HSE06 run on MgCd2ZnO4 (C2/m), (010) surface, 6.3 Å film finished: valence band maximum below the vacuum level = 5.56 eV
r2SCAN run on MgHg4SeTe4 (Imm2), (100) surface, 6.8 Å film finished: valence band maximum below the vacuum level = 5.09 eV